Computed values

- C7H7CaNO6 in C2/c: r²SCAN+rVV10 area-normalized exfoliation energy 32.3 meV/Å², per-atom exfoliation energy 95 meV/atom, ionization potential (IP) of the isolated layer 6.03 eV, single-layer electron affinity 2.04 eV